Calculated properties

| formula | symmetry | case | theory | remark | surface energy [J/m2] |
|---|---|---|---|---|---|
| tetragonal FeO(101) | P42/mmc, tetragonal | - | r2SCAN | - | 0.6 |
| SrCdInSb2 | R-3m | (10-14) surface | r2SCAN+rVV10 | - | 0.6 |
| monoclinic Be3P4Zn3(011) | Pm, monoclinic | - | r2SCAN | - | 0.6 |
| orthorhombic HLi2Pd2(001) | Cmce, orthorhombic | - | PBEsol | - | 1.2 |
| rhombohedral AlMgScSe5Zn(0001) | R3m, rhombohedral | - | r2SCAN+rVV10 | may be polar | 0.4 |
| monoclinic Hf5N5Ti(010) | C2/m, monoclinic | - | r2SCAN | - | 1.6 |
| K2Pt3TiI6Cl6 | C2/m | (001) surface | r2SCAN | - | 0.0 |
| Nb2Mn3Si | P63/mmc | (0001) surface | r2SCAN | - | 2.5 |
| cubic Cl6Cs2Mn(110) | Fm-3m, cubic | - | r2SCAN+U+rVV10 | - | 0.2 |
| LiMnNiGe | F-43m | (210) surface | r2SCAN | - | 1.4 |
| P2O5 | Fdd2 | (010) surface | r2SCAN+rVV10 | - | 1.0 |
| hexagonal B8Nb3Ti(11-21) | P6/mmm, hexagonal | - | r2SCAN | - | 2.3 |
| monoclinic F5K3OSn(010) | P21, monoclinic | - | r2SCAN | - | 0.4 |
| AgAs2P | I-42d | (211) surface | r2SCAN+rVV10 | may be polar | 0.5 |
| Pd14InTe | P4/mmm | (101) surface | r2SCAN | - | 1.3 |
| orthorhombic AsBiCd(010) | I212121, orthorhombic | - | r2SCAN+rVV10 | - | 0.6 |
| tetragonal Co6PtRh(001) | P4/mmm, tetragonal | - | r2SCAN | - | 2.2 |
| tetragonal N2NiSr2(110) | I4/mmm, tetragonal | - | r2SCAN | - | 0.6 |
| orthorhombic Br6CoMn2(013) | Pnnm, orthorhombic | - | r2SCAN+rVV10 | - | 0.3 |
| tetragonal Co3Fe5Ni2(105) | P4/mmm, tetragonal | - | r2SCAN | - | 2.3 |
| SrMn3O4 | P-43m | (331) surface | r2SCAN+U | may be polar | 1.0 |
| orthorhombic Al2O8SiV3(100) | Amm2, orthorhombic | - | r2SCAN+U | - | 1.9 |
| L21 AlMn2Ti(111) | - | - | r2SCAN | - | 2.2 |
| Fe7CoRh6 | R-3 | (14-50) surface | r2SCAN | - | 2.2 |
| hexagonal Os3SiU2(0001) | P63/mmc, hexagonal | - | r2SCAN | - | 2.0 |
| CrSi2 | I4/mmm | (110) surface, no spin | PBEsol | - | 2.3 |
| tetragonal Al4CuRh3(001) | P4/mmm, tetragonal | - | r2SCAN | - | 1.9 |
| ZrNb3Fe8 | P3m1 | (01-11) surface | PBEsol | - | 3.1 |
| orthorhombic AsHgNa(010) | Pnma, orthorhombic | - | r2SCAN+rVV10 | - | 0.5 |
| rhombohedral AlMn3Th2(10-11) | R-3m, rhombohedral | - | r2SCAN | - | 1.4 |
| ZrTi3CrMn3Fe4 | Cm | (20-1) surface | r2SCAN | - | 2.4 |
| trigonal Cd3Te4Tl2(01-11) | P-3m1, trigonal | - | r2SCAN+rVV10 | - | 0.3 |